Simulation summary

InGa3Te4 [I-42m] | PBE (remark: doubtful: the cell and its end members may not have kept one structure) | energy of mixing from InTe and GaTe in the I4/mcm structure: 26.17 meV/atom